Simulation summary

We ran DFT (r2SCAN) on orthorhombic CuFeIrS$_{4}$ (Imma) and found that its magnetic moment is 0.00 μB per atom.

When orthorhombic Zr$_{2}$TiIr$_{2}$In$_{3}$ (Amm2) is calculated with DFT (r2SCAN), the states at the Fermi level per eV per atom of its element (Zr 4d) is 0.32, the states at the Fermi level per eV per atom of its element (Ti 3d) is 0.45, the states at the Fermi level per eV per atom of its element (Ir 5d) is 0.29, the states at the Fermi level per eV per atom of its element (In 5s) is 0.022 and the states at the Fermi level per eV per atom of its element (In 5p) is 0.13.